First-principles data

[GGA-PBEsol] Ga₂Ni₂Sn [P4/mbm], in the Hf₂Ni₂Sn lattice: density of states within about 0.2 eV of the Fermi level = 0.710 states/eV per atom
[PW91] B2 SrCd: density of states within about 0.2 eV of the Fermi level = 0.747 states/eV per atom, mean Fermi velocity = 5.562 10⁵ m/s
[r²SCAN] B2 NbRu [Pm-3m]: density of states within about 0.2 eV of the Fermi level = 1.476 states/eV per atom, mean Fermi velocity = 3.267 10⁵ m/s
[r²SCAN] HfZrTi₂Si₄ [Pm]: density of states within about 0.2 eV of the Fermi level = 0.248 states/eV per atom
[vdW-DF2] TaPtSe₂Te₂ [P2/m]: density of states within about 0.2 eV of the Fermi level = 0.660 states/eV per atom
[GGA-PBEsol] TiW₂ [P-3m1]: density of states within about 0.2 eV of the Fermi level = 1.044 states/eV per atom, mean Fermi velocity = 3.790 10⁵ m/s, Drude plasma energy (mean over directions) = 6.078 eV, Drude plasma energy (in the basal plane) = 6.183 eV, Drude plasma energy (along c) = 5.863 eV, resistivity times mean free path, ρλ (mean over directions) = 6.671 10⁻¹⁶ Ω m²
[PBE+D3(BJ)] TaWS₂Se₂ [P-6m2]: density of states within about 0.2 eV of the Fermi level = 0.437 states/eV per atom
[LDA] Pb₂Si [Imm2], uniaxial strain ε = +1.5% along [100]: density of states within about 0.2 eV of the Fermi level = 0.209 states/eV per atom, energy relative to the unstrained cell = 0.851 meV/atom, uniaxial stress, positive in tension = 0.616 GPa
[GGA-PBE] HfZrN2 [P-6m2], +1.6% biaxial strain in the (0001) plane: density of states within about 0.2 eV of the Fermi level = 0.257 states/eV per atom, energy relative to the unstrained cell = 10.66 meV/atom, mean in-plane stress, positive in tension = 9.052 GPa
[GGA-PBEsol] WB₄ (tungsten tetraboride) [Immm], (001) biaxial strain, ε = +1.5%: density of states within about 0.2 eV of the Fermi level = 0.085 states/eV per atom, energy relative to the unstrained cell = 7.775 meV/atom, mean in-plane stress, positive in tension = 9.508 GPa
[r²SCAN] ScB₃N₄ [Pmm2], in the AlB₃N₄ lattice: density of states within about 0.2 eV of the Fermi level = 0.170 states/eV per atom
[GGA-PBEsol] Ag₅NiSn₂ [Pmm2]: density of states within about 0.2 eV of the Fermi level = 0.364 states/eV per atom